DFT results

* CrGaNb₂O₈ (space group C2/m, no. 12): GGA-PBEsol shear modulus (Hill average) 43.18 GPa, Young's modulus (Hill average) 111.3 GPa, highest zone-centre vibration of the computed cell 886.5 cm⁻¹, largest spin moment on one atom 2.426 μB, Poisson's ratio (Hill average) 0.289, longitudinal speed of sound in a polycrystal 5.481 km/s
* Mo₂RuNi (space group Pmmm, no. 47): MACE-MPA-0 (machine-learned potential) shear modulus (Hill average) 92.00 GPa, Young's modulus (Hill average) 244.9 GPa, Poisson's ratio (Hill average) 0.331, longitudinal speed of sound in a polycrystal 5.906 km/s, transverse speed of sound in a polycrystal 2.970 km/s, elastic Debye temperature 411.5 K
* full-Heusler MnRh₂Sb (space group Fm-3m, no. 225): HSE06 hybrid DFT (remark: doubtful: the cell is unstable against strain in DFT) shear modulus (Hill average) 82.55 GPa, Young's modulus (Hill average) 214.3 GPa, elastic constant C11 264.7 GPa, elastic constant C12 132.7 GPa, elastic constant C44 95.88 GPa, Poisson's ratio (Hill average) 0.298
* trimolybdenum phosphide (space group Pm-3n, no. 223): PET-MAD-S 1.6 (machine-learned potential) shear modulus (Hill average) 89.04 GPa, Young's modulus (Hill average) 236.5 GPa, elastic constant C11 425.1 GPa, elastic constant C12 130.7 GPa, elastic constant C44 62.81 GPa, Poisson's ratio (Hill average) 0.328
* Mg₂Zn₂TeS₃ (space group Cm, no. 8): SevenNet-0 (machine-learned potential) shear modulus (Hill average) 18.75 GPa, Young's modulus (Hill average) 50.19 GPa, Poisson's ratio (Hill average) 0.339, longitudinal speed of sound in a polycrystal 4.678 km/s, transverse speed of sound in a polycrystal 2.311 km/s, elastic Debye temperature 268.4 K
* Ba₂GeSiN₄ (space group I-4, no. 82): MACE-MPA-0+D3(BJ) (machine-learned potential) shear modulus (Hill average) 47.92 GPa, Young's modulus (Hill average) 126.2 GPa, elastic constant C11 237.9 GPa, elastic constant C12 67.60 GPa, elastic constant C13 90.77 GPa, elastic constant C33 114.4 GPa
* In₄SeS₃ (space group Cm, no. 8): rVV10 shear modulus (Hill average) 14.20 GPa, Young's modulus (Hill average) 36.79 GPa, Poisson's ratio (Hill average) 0.295
* BeCdSSe (space group Pmc2₁, no. 26): PET-MAD-S 1.6 (machine-learned potential) shear modulus (Hill average) 29.31 GPa, Young's modulus (Hill average) 76.86 GPa, Poisson's ratio (Hill average) 0.311, longitudinal speed of sound in a polycrystal 4.795 km/s, transverse speed of sound in a polycrystal 2.510 km/s, elastic Debye temperature 304.2 K
* CoCuAl (space group I4mm, no. 107): PET-OMat-S (machine-learned potential) shear modulus (Hill average) 67.74 GPa, Young's modulus (Hill average) 177.0 GPa, elastic constant C11 201.7 GPa, elastic constant C12 128.4 GPa, elastic constant C13 133.1 GPa, elastic constant C33 179.6 GPa
* VRuCu₂ (space group P4/mmm, no. 123): MACE-MPA-0 (machine-learned potential) shear modulus (Hill average) 47.83 GPa, Young's modulus (Hill average) 132.1 GPa, elastic constant C11 218.7 GPa, elastic constant C12 207.2 GPa, elastic constant C13 142.5 GPa, elastic constant C33 247.3 GPa
* MnCo₅Sb (space group P4/mmm, no. 123): GGA-PBEsol shear modulus (Hill average) 102.9 GPa, Young's modulus (Hill average) 261.9 GPa, elastic constant C11 292.9 GPa, elastic constant C12 126.2 GPa, elastic constant C13 149.4 GPa, elastic constant C33 291.3 GPa
* cubic antiperovskite Sr₃SiO: GGA-PBEsol shear modulus (Hill average) 41.06 GPa, Young's modulus (Hill average) 97.71 GPa, elastic constant C11 110.4 GPa, elastic constant C12 23.55 GPa, elastic constant C44 39.56 GPa, Poisson's ratio (Hill average) 0.190
* VNbWC₃ (space group I4mm, no. 107): PET-MAD-S 1.6 (machine-learned potential) shear modulus (Hill average) 132.7 GPa, Young's modulus (Hill average) 342.1 GPa, elastic constant C11 463.0 GPa, elastic constant C12 263.3 GPa, elastic constant C13 101.8 GPa, elastic constant C33 571.7 GPa
* ScYAl₂N₄ (space group P2/m, no. 10): MACE-MPA-0+D3(BJ) (machine-learned potential) shear modulus (Hill average) 133.4 GPa, Young's modulus (Hill average) 333.6 GPa, Poisson's ratio (Hill average) 0.250, longitudinal speed of sound in a polycrystal 9.106 km/s, transverse speed of sound in a polycrystal 5.257 km/s, elastic Debye temperature 793.9 K
* Zr4Cu (space group I4/mmm): MACE-MPA-0 (machine-learned potential) shear modulus (Hill average) 32.96 GPa, Young's modulus (Hill average) 88.81 GPa, elastic constant C11 145.2 GPa, elastic constant C12 54.68 GPa, elastic constant C13 88.14 GPa, elastic constant C33 119.1 GPa
* MgZn5S3Se3 (space group P3m1): MACE-MPA-0 (machine-learned potential) shear modulus (Hill average) 24.74 GPa, Young's modulus (Hill average) 65.19 GPa, elastic constant C11 96.39 GPa, elastic constant C12 46.36 GPa, elastic constant C13 35.24 GPa, elastic constant C33 110.1 GPa
* CuAgMnSiTe₄ (space group I-4, no. 82): PET-OMat-S (machine-learned potential) shear modulus (Hill average) 16.98 GPa, Young's modulus (Hill average) 45.28 GPa, elastic constant C11 59.65 GPa, elastic constant C12 39.85 GPa, elastic constant C13 37.34 GPa, elastic constant C33 59.51 GPa
* CaMgSbCl (space group R-3m, no. 166): PET-OMAD-S+D3(BJ) (machine-learned potential) shear modulus (Hill average) 24.74 GPa, Young's modulus (Hill average) 63.01 GPa, elastic constant C11 75.42 GPa, elastic constant C12 36.04 GPa, elastic constant C13 30.47 GPa, elastic constant C33 72.36 GPa
* Zr₅SiN₈ (space group R-3m, no. 166): PBE0 shear modulus (Hill average) 79.94 GPa, Young's modulus (Hill average) 214.1 GPa, highest zone-centre vibration of the computed cell 837.8 cm⁻¹, Poisson's ratio (Hill average) 0.339, longitudinal speed of sound in a polycrystal 7.650 km/s, transverse speed of sound in a polycrystal 3.773 km/s
* Rb2K3AuO2Te (space group Pmm2): SevenNet-0 (machine-learned potential) shear modulus (Hill average) 10.21 GPa, Young's modulus (Hill average) 26.33 GPa, Poisson's ratio (Hill average) 0.290, longitudinal speed of sound in a polycrystal 3.052 km/s, transverse speed of sound in a polycrystal 1.661 km/s, elastic Debye temperature 173.5 K
* Co₃PdGeSi₃ (space group R3, no. 146): PET-OMat-S (machine-learned potential) shear modulus (Hill average) 71.70 GPa, Young's modulus (Hill average) 190.1 GPa, elastic constant C11 276.5 GPa, elastic constant C12 132.9 GPa, elastic constant C13 129.0 GPa, elastic constant C33 297.4 GPa
* Pb₃SeTe₂ (space group P-3m1, no. 164): r2SCAN meta-GGA shear modulus (Hill average) 26.95 GPa, Young's modulus (Hill average) 67.35 GPa, elastic constant C11 79.08 GPa, elastic constant C12 21.98 GPa, elastic constant C13 33.86 GPa
* NaScS₂ (space group R3m, no. 160): PET-MAD-S 1.6 (machine-learned potential) shear modulus (Hill average) 29.99 GPa, Young's modulus (Hill average) 75.68 GPa, elastic constant C11 117.5 GPa, elastic constant C12 30.10 GPa, elastic constant C13 20.73 GPa, elastic constant C33 100.5 GPa
* CdZnHg₂STe₃ (space group Amm2, no. 38): Stillinger-Weber (force field) shear modulus (Hill average) 18.97 GPa, Young's modulus (Hill average) 50.31 GPa, highest zone-centre vibration of the computed cell 343.1 cm⁻¹, energy of mixing from CdHg3STe3 and CdZn3STe3 in the Amm2 structure 0.653 meV/atom, Poisson's ratio (Hill average) 0.326, longitudinal speed of sound in a polycrystal 3.273 km/s
* Zn3AsCl2I (space group Pm): MACE-MPA-0+D3(BJ) (machine-learned potential) shear modulus (Hill average) 13.72 GPa, Young's modulus (Hill average) 35.65 GPa, Poisson's ratio (Hill average) 0.299, longitudinal speed of sound in a polycrystal 3.401 km/s, transverse speed of sound in a polycrystal 1.821 km/s, elastic Debye temperature 202.1 K
* Ba₂HfPtO₆ (space group Fm-3m, no. 225): PET-OMat-S (machine-learned potential) shear modulus (Hill average) 90.84 GPa, Young's modulus (Hill average) 229.3 GPa, elastic constant C11 311.8 GPa, elastic constant C12 85.14 GPa, elastic constant C44 78.33 GPa, Poisson's ratio (Hill average) 0.262
* tetragonal antiperovskite Li₂HOCl: rVV10 shear modulus (Hill average) 15.50 GPa, Young's modulus (Hill average) 39.91 GPa, elastic constant C11 61.28 GPa, elastic constant C12 47.88 GPa, elastic constant C13 23.10 GPa
* Sr₂CdO₃ (space group Immm, no. 71): GGA-PBEsol shear modulus (Hill average) 46.38 GPa, Young's modulus (Hill average) 121.2 GPa, Poisson's ratio (Hill average) 0.307, longitudinal speed of sound in a polycrystal 5.269 km/s, transverse speed of sound in a polycrystal 2.782 km/s
* Zn₂GeSiSb₃As (space group P1, no. 1): MACE-MPA-0 (machine-learned potential) shear modulus (Hill average) 19.71 GPa, Young's modulus (Hill average) 52.38 GPa, highest zone-centre vibration of the computed cell 315.2 cm⁻¹, energy of mixing from Zn2GeSiAs4 and Zn2GeSiSb4 in the I-4 structure 11.71 meV/atom, Poisson's ratio (Hill average) 0.329, longitudinal speed of sound in a polycrystal 3.888 km/s
* LaGe₂NbO₈ (space group I-4m2, no. 119): PET-OMat-S (machine-learned potential) shear modulus (Hill average) 57.36 GPa, Young's modulus (Hill average) 153.7 GPa, elastic constant C11 271.4 GPa, elastic constant C12 58.39 GPa, elastic constant C13 110.4 GPa, elastic constant C33 368.4 GPa
* Y3GaAl2N6 (space group P3m1): GGA-PBEsol shear modulus (Hill average) 41.13 GPa, Young's modulus (Hill average) 112.2 GPa, elastic constant C11 200.1 GPa, elastic constant C12 90.74 GPa, elastic constant C13 109.8 GPa
* Ba₂ZnAsSb (space group P2₁/m, no. 11): GGA-PBEsol shear modulus (Hill average) 14.98 GPa, Young's modulus (Hill average) 38.48 GPa, Poisson's ratio (Hill average) 0.284, longitudinal speed of sound in a polycrystal 3.063 km/s, transverse speed of sound in a polycrystal 1.682 km/s, elastic Debye temperature 172.9 K